Calculated properties

the reaction Al(CH3)2Cl* + Ti(CH3)Cl3* → Al(CH3)2Cl2* + Ti(CH3)Cl2* on Al-terminated γ-TiAl(110)
functional: harmonic transition-state theory on r2SCAN+rVV10//rev-vdW-DF2
remark: the same calculation in rev-vdW-DF2 missed its lab check on barriers; the saddle is only one stage's, and another may be higher; DFT didn't follow the whole path; the slab's lower magnetic state isn't used
200 °C forward rate constant per site at unit coverages, log10(k/s⁻¹): 2.6
300 °C forward rate constant per site at unit coverages, log10(k/s⁻¹): 4.6
400 °C forward rate constant per site at unit coverages, log10(k/s⁻¹): 6.0

alpha-cristobalite SiO₂ (101) surface, single silanol coverage 4.9 /nm², reaction O-SiMe2(NMe2)* + O3 → O-SiMe2(NMeCH2-OOOH)* (oxidant's insertion; following O-H* + SiMe2(NMe2)2 → O-SiMe2(NMe2)* + HNMe2; the grafted Si is bonded to one O of the surface), periodic surface cell, 1.63 nm²
functional: HSE06-D3(BJ)//r2SCAN+rVV10
remark: not checked against measurements; the surface has already gained unpaired spins
ΔE_ads before reaction (negative if bound): -0.05 eV

formation of Al(CH₃CH(CH₂)CH₃)2* and (Cp)* from Al(CH₃CH(CH₂)CH₃)2(Cp)* on Al₃Sc(111) terminated by both Al and Sc atoms
functional: optB88-vdW//rev-vdW-DF2
remark: this method puts whole depositions too far uphill
reaction energy for separately adsorbed reactants and products: -1.14 eV

monoclinic HfO₂ (P2₁/c), boron in an interstitial position, charge +3, atom: B with 4 O at 1.43 to 1.52 Å and 3 Hf at 2.36 to 2.56 Å, part of the defect
functional: r2SCAN ΔSCF
remark: such values missed their lab check, which had only other elements
ΔE_B(B 1s) relative to B_Hf (q = -1): 1.31 eV
initial-state B 1s binding-energy shift with respect to the B_Hf defect with charge -1: 1.51 eV
core-hole screening contribution to the B 1s binding-energy shift with respect to substitutional B_Hf with charge -1: -0.20 eV

single gas-phase pair of neutral Cr and Tl atoms, lowest-lying state found, unrestricted orbitals
functional: scalar-relativistic Hartree-Fock
remark: unlike r2SCAN's
number of excess majority-spin electrons at a distance of 0.6 Å: 3
number of excess majority-spin electrons at a distance of 0.7 Å: 3
number of excess majority-spin electrons at a distance of 0.8 Å: 3
number of excess majority-spin electrons at a distance of 0.9 Å: 3
number of excess majority-spin electrons at a distance of 1 Å: 3
number of excess majority-spin electrons at a distance of 1.2 Å: 7

Au_Pd substitutional impurity in unsupported 2D penta-PdS₂
functional: r2SCAN+rVV10
remark: a lower bound, as the guest's own compounds aren't counted; not checked against measurements
formation energy of the neutral defect under S-rich conditions, with μ_Au referenced to fcc Au: 0.82 eV
formation energy of the neutral defect under Pd-rich conditions, with μ_Au referenced to fcc Au: 1.47 eV

adsorbate-free Ir(111), surface Ir atom (bonded to 9 Ir, and to N of the adsorbate; 0.2 Å above the adsorbate-free surface's top heavy atom; one of 2 alike) beside intact adsorbed Zr(NMe2)4, coverage 0.98 × 10¹⁴ cm⁻²
functional: PBEsol ΔSCF on r2SCAN+rVV10 geometries
remark: its lab check passed, but had no case like this
binding energy of the Ir 4f7/2 photoemission line (zero at the Fermi level, calibrated using one measured line): 60.69 eV
Ir 4f7/2 CLS relative to the substrate component: -0.12 eV

cubic O₃SrTi (Pm3̄m), copper in an interstitial position
functional: DD-RSH-CAM
remark: a lower state may be missing; less sure for a partly filled d or f shell; this method missed its lab check
(+2/+3) triple donor level above the valence band: 0.71 eV
(+2/+3) triple donor level below the conduction band: 3.56 eV
(+1/+2) double donor level above the valence band: 3.55 eV
(+1/+2) double donor level below the conduction band: 0.71 eV

gas-phase dissociative ionization e⁻ + GaMe2(OiPr) → GaMe2⁺ + OiPr + 2 e⁻
functional: CCSD(T)//ωB97X-D3(BJ)
remark: not checked against measurements
reaction threshold energy from thermochemistry at 0 K: 10.27 eV

clean Si(111)-2×2 adatom surface, reaction P2(g) → P2* (adsorption of a growth species), periodic surface cell, 1.54 nm²
functional: HSE06-D3(BJ)//r2SCAN+rVV10
remark: not checked against measurements; a bond of the slab itself opens; includes a rearrangement of the surface
energy of adsorption (negative when energetically favourable): -3.57 eV

interstitial N at the coincidence interface of B20 CoSi(001) with TiN(001), one solute atom per 0.77 nm², matched at 4:9 surface cells, rotated by 0°, TiN strained by -2.4% and -2.4%
functional: r²SCAN
remark: not checked against measurements; an idealized interface, with no sites tried inside the TiN; the host has moments that may be an artifact; the interface was relaxed in a higher electronic state
energy of the solute at its most stable segregation site minus that at an interstitial site in bulk CoSi: -3.18 eV

bare Cu(111) substrate, ordered monolayer of the thiol C12H23F3S (R-SH → RS* + ½ H2, R = 12,12,12-trifluorododecyl), 3.64 × 10¹⁴ molecules/cm², 1 per cell
functional: optB88-vdW on rev-vdW-DF2 geometries
remark: not checked against measurements; noisy by about 0.05 eV
work function of the bare surface: 5.08 eV

Al-V co-doped m-ZrO₂ (P21/c), 6.25 cat% Al and 6.25 cat% V, zero stress, one Zr₂₈Al₂V₂O₆₄ special quasirandom structure (SQS)
functional: r2SCAN+rVV10
mean strain-clamped static permittivity, electronic plus ionic: 21.6
smallest principal component of the clamped static dielectric tensor: 16.6
intermediate principal low-frequency dielectric constant at constant strain, ionic plus electronic: 23.4
largest principal static relative permittivity ε^S: 24.8

gas-phase dissociative ionization e⁻ + HfCl4(SMe2) → HfCl3(SMe2)⁺ + Cl + 2 e⁻
functional: PBE0-D3(BJ)//ωB97X-D3(BJ)
remark: not checked against measurements
reaction threshold energy from thermochemistry at 0 K: 10.80 eV

Ge-I, cobalt in an interstitial position, lowest formation energy configuration for each q
functional: HSE
isotropic elastic dipole in charge state +1 with the Fermi level at the VBM (positive for lattice expansion): 3.7 eV

Al4Ca (I4/mmm), randomly placed Ca vacancies, 6.0 per 100 lattice sites, or 30% of the Ca sites
functional: r2SCAN on PBEsol geometries
remark: a cell changed shape, which a film might not allow
g(E_F), electronic density of states per atom at the Fermi level: 0.25 states/(eV atom)